Simulation summary

Compound; Space group; Method; Energy of mixing from LiAgS and LiAuS in the Cmme structure [meV/atom]
Li₂AgAuS₂; C2/m; RPA@r2SCAN; -13.99